First-principles data

An H atom (neighbours Zn at 1.66 Å (which has 3 O), Ga at 1.71 Å (4 O); nearest O at 2.45 and 2.51 Å) at an O vacancy holding one H (charge -1; as H on metal; the missing O was bonded to 1 In, 1 Ga and 2 Zn; nearest metals Zn at 1.9 Å, Ga at 1.9 Å, In at 2.3 Å, Zn at 2.4 Å and Ga at 3.5 Å) in amorphous InGaZnO4 of low density (5.53 g/cm³) was studied in DFT-r2SCAN (remark: such values missed their lab check, which had only other elements; a learned potential made the glass; it may ionize in a larger cell; metals trap two of the electrons, and in HSE06 such forms are almost never as stable as charge +1), where its C_Q(²H) equals 0.090 MHz and its asymmetry parameter η of the electric field gradient tensor equals 0.09.